Simulation summary

When an In atom (bonded to 5 O; to 6 O without the defect; 2.47 Å from the defect) at an O vacancy (charge +2; the missing O was bonded to 1 In and 2 Ga; nearest metals Ga at 2.0 Å, Ga at 2.3 Å, In at 2.5 Å, Ga at 2.9 Å and Ga at 3.1 Å) in amorphous In-Ga oxide (In:Ga = 1:2) is calculated with LAK on r2SCAN geometries (remark: such values missed their lab check, which had only other elements; a learned potential made the glass), the ¹¹⁵In quadrupolar coupling constant C_Q is -201 MHz. We ran r²SCAN on an In atom (bonded to 5 O; 2.89 Å from the defect) (the lower in coupling of 2 such) at interstitial H (charge -1; as H on metal; nearest metals In at 1.8 Å, Ga at 2.3 Å, In at 2.9 Å, In at 2.9 Å and In at 3.7 Å) in In-Ga-Zn oxide (amorphous, 10:1:1 metal atomic ratio) (remark: such values missed their lab check, which had only other elements; a learned potential made the glass; usually not the lowest form at this charge) and found that its ¹¹⁵In quadrupolar coupling constant C_Q is -224 MHz and its EFG tensor asymmetry is 0.66. We ran LAK on r2SCAN geometries on an In atom (bonded to 6 O at 2.11 to 2.39 Å) in In-Ga-Zn oxide (amorphous, 1:3:2 metal atomic ratio) (defect-free, quenched sample 8) (remark: such values missed their lab check, which had only other elements; a learned potential made the glass; the sign means little, as η is near 1) and found that its ¹¹⁵In quadrupolar coupling constant C_Q is 250 MHz. When an In atom (bonded to 6 O; 3.96 Å from the defect) at an O vacancy with one H 4.0 Å away (charge -1; as H on metal; the missing O was bonded to 1 In, 1 Ga and 1 Zn; the metals nearest to the vacant site are Ga at 1.4 Å, In at 1.7 Å, Zn at 2.2 Å, Zn at 3.3 Å and In at 3.5 Å) in InGaZnO4 with an amorphous structure is calculated with r²SCAN (remark: such values missed their lab check, which had only other elements; a learned potential made the glass; metals trap two of the electrons, and in HSE06 such forms are almost never as stable as charge +1), the ¹¹⁵In quadrupolar coupling constant C_Q is -146 MHz and the EFG tensor asymmetry is 0.74. We ran HSE06 on r2SCAN geometries on an In atom (with a share of the trapped electrons; neighbours O at 2.12, 2.15 and 2.20 Å; nearest metal Zn at 2.60 Å; 1.27 Å from the defect) at an O vacancy (charge 0; the missing O was bonded to 1 In and 2 Zn; nearest metals In at 1.3 Å, Zn at 1.7 Å, Zn at 2.7 Å, Zn at 2.8 Å and Zn at 3.2 Å) in In-Ga-Zn oxide (amorphous, 5:1:6 metal atomic ratio) (remark: such values missed their lab check, which had only other elements; a learned potential made the glass; includes a lasting rearrangement of the glass) and found that its ¹¹⁵In quadrupolar coupling constant C_Q is -326 MHz and its EFG tensor asymmetry is 0.44. When an In atom (bonded to 6 O at 2.10 to 2.33 Å) in amorphous InGaO_x (In/Ga = 2/1) (defect-free, quenched sample 6) is calculated with r2SCAN with semicore states (remark: such values missed their lab check, which had only other elements; a learned potential made the glass), the ¹¹⁵In quadrupolar coupling constant C_Q is 157 MHz. When an In atom (bonded to 5 O; 3.46 Å from the defect) at an O vacancy (charge 0; the missing O was bonded to 4 In; nearest metals In at 1.8 Å, In at 2.1 Å, In at 2.2 Å, In at 2.8 Å and In at 3.5 Å) in amorphous In-Ga-Zn oxide (In:Ga:Zn = 4:1:1) is calculated with LAK on r2SCAN geometries (remark: such values missed their lab check, which had only other elements; a learned potential made the glass; includes a lasting rearrangement of the glass), the ¹¹⁵In quadrupolar coupling constant C_Q is 306 MHz. When an In atom (bonded to 5 O at 2.06 to 2.23 Å) in amorphous In-Ga oxide (In:Ga = 3:1) (defect-free, quenched sample 6) is calculated with r2SCAN with semicore states (remark: such values missed their lab check, which had only other elements; a learned potential made the glass), the ¹¹⁵In quadrupolar coupling constant C_Q is -273 MHz. We ran LAK on r2SCAN geometries on an In atom (bonded to 6 O at 2.09 to 2.26 Å) in amorphous InZnO_x (In/Zn = 2/1) (defect-free, quenched sample 6) (remark: such values missed their lab check, which had only other elements; a learned potential made the glass) and found that its ¹¹⁵In quadrupolar coupling constant C_Q is 188 MHz. We ran LAK on r2SCAN geometries on an In atom (bonded to 4 O; to 5 O without the defect; 3.26 Å from the defect) at interstitial H (charge -1; as a hydroxyl; nearest metals In at 2.7 Å, In at 2.7 Å, In at 2.9 Å, In at 3.3 Å and In at 3.3 Å) in amorphous InZnO_x (In/Zn = 5/1) (remark: such values missed their lab check, which had only other elements; a learned potential made the glass; metals trap two of the electrons, and in HSE06 such forms are almost never as stable as charge +1; includes a lasting rearrangement of the glass) and found that its ¹¹⁵In quadrupolar coupling constant C_Q is -242 MHz. We ran r²SCAN on an In atom (bonded to 5 O; 3.91 Å from the defect) at an O vacancy holding one H (charge -1; as H on metal; the missing O was bonded to 3 In and 1 Ga; nearest metals Ga at 1.8 Å, In at 2.2 Å, In at 2.4 Å, In at 2.5 Å and Ga at 3.4 Å) in In-Ga-Zn oxide (amorphous, 2:1:2 metal atomic ratio) (remark: such values missed their lab check, which had only other elements; a learned potential made the glass; it may ionize in a larger cell; metals trap two of the electrons, and in HSE06 such forms are almost never as stable as charge +1; the sign means little, as η is near 1) and found that its ¹¹⁵In quadrupolar coupling constant C_Q is -167 MHz and its EFG tensor asymmetry is 0.95. When an In atom (bonded to 5 O; to 6 O without the defect; 1.97 Å from the defect) at an O vacancy (charge +2; the missing O was bonded to 1 In and 2 Ga; nearest metals In at 2.0 Å, Ga at 2.3 Å, Ga at 2.5 Å, Ga at 3.5 Å and Ga at 3.7 Å) in In-Ga-Zn oxide (amorphous, 2:3:1 metal atomic ratio) is calculated with HSE06 on r2SCAN geometries (remark: such values missed their lab check, which had only other elements; a learned potential made the glass; includes a lasting rearrangement of the glass), the ¹¹⁵In quadrupolar coupling constant C_Q is 171 MHz.